We ran r²SCAN+U on Mn3VO6 (P-3m1, trigonal) (remark: the magnetic order is undecided) and found that its largest local moment is 4.06 Bohr magnetons, its saturation magnetic polarisation Js is 0.44 T, its magnitude of the spin polarisation of the Fermi-level density of states is 29 % and its ferromagnetic stabilization energy relative to the lowest competing magnetic order is -33 meV per magnetic atom.
When Li3MnO4 (Pmn2_1, orthorhombic) is calculated with r2SCAN meta-GGA (remark: the magnetic order is undecided), the largest local moment is 1.49 Bohr magnetons, the saturation magnetic polarisation Js is 0.28 T and the ferromagnetic stabilization energy relative to the lowest competing magnetic order is 0.0 meV per magnetic atom.
When GdNi4P2 (P4_2/mnm, tetragonal) is calculated with r²SCAN+rVV10, the largest local moment is 7.01 Bohr magnetons, the saturation magnetic polarisation Js is 0.00 T, the magnitude of the spin polarisation of the Fermi-level density of states is 0.0 % and the ferromagnetic stabilization energy relative to the lowest competing magnetic order is -5 meV per magnetic atom.
We ran r2SCAN meta-GGA on ZnNiF4 (P2_1/c, monoclinic) and found that its largest local moment is 1.72 Bohr magnetons, its saturation magnetic polarisation Js is 0.00 T and its ferromagnetic stabilization energy relative to the lowest competing magnetic order is -8 meV per magnetic atom.
We ran DFT (PBE) on Ti3InO (Pm-3m, cubic) and found that its largest local moment is 0.32 Bohr magnetons, its saturation magnetic polarisation Js is 0.25 T, its magnitude of the spin polarisation of the Fermi-level density of states is 22 % and its ferromagnetic stabilization energy relative to the lowest competing magnetic order is 9 meV per magnetic atom.
When Tl7Mn2F11 (C2/m, monoclinic) is calculated with r²SCAN+U, the largest local moment is 4.24 Bohr magnetons, the saturation magnetic polarisation Js is 0.00 T and the ferromagnetic stabilization energy relative to the lowest competing magnetic order is -20 meV per magnetic atom.
We ran DFT (PBE) on Na3Co4S8 (P-3m1, trigonal) and found that its largest local moment is 0.10 Bohr magnetons, its saturation magnetic polarisation Js is 0.03 T, its magnitude of the spin polarisation of the Fermi-level density of states is 26 % and its ferromagnetic stabilization energy relative to the lowest competing magnetic order is 0.0 meV per magnetic atom.
We ran r2SCAN meta-GGA on TiNb3 (Fm-3m) and found that its largest local moment is 0.69 Bohr magnetons, its saturation magnetic polarisation Js is 0.22 T and its magnitude of the spin polarisation of the Fermi-level density of states is 2 %.
We ran r²SCAN+U on BaV2O5F (P1, triclinic) (remark: the magnetic order is undecided) and found that its largest local moment is 0.69 Bohr magnetons, its saturation magnetic polarisation Js is 0.08 T and its ferromagnetic stabilization energy relative to the lowest competing magnetic order is 0.0 meV per magnetic atom.
When Co(OH)Cl (P6_3mc, hexagonal) is calculated with r²SCAN+rVV10, the largest local moment is 2.55 Bohr magnetons, the saturation magnetic polarisation Js is 0.00 T and the ferromagnetic stabilization energy relative to the lowest competing magnetic order is -5 meV per magnetic atom.
When Na3Cd2OsO6 (C2/m, monoclinic) is calculated with r2SCAN meta-GGA, the largest local moment is 1.42 Bohr magnetons, the saturation magnetic polarisation Js is 0.00 T and the ferromagnetic stabilization energy relative to the lowest competing magnetic order is -51 meV per magnetic atom.
When MgMn4BeAs4 (P222, orthorhombic) is calculated with r2SCAN meta-GGA, the largest local moment is 4.11 Bohr magnetons, the saturation magnetic polarisation Js is 0.00 T and the ferromagnetic stabilization energy relative to the lowest competing magnetic order is -422 meV per magnetic atom.